Computed values

Compound & Method & Remark & Energy of Ti in the substitutional position above its ground-state configuration there [eV] & Energy difference between the substitutional Ti–vacancy pair on W sites and the most stable state of Ti there [eV] & Energy penalty for Ti as an interstitial or interstitialcy relative to its most stable state there [eV] \\
\hline
Ti diffusion along the Σ9 (114)[1-10] symmetric tilt grain boundary in bcc W & RPBE & the same calculation in r2SCAN missed its lab check & 0.00 & 1.95 & 1.45 \\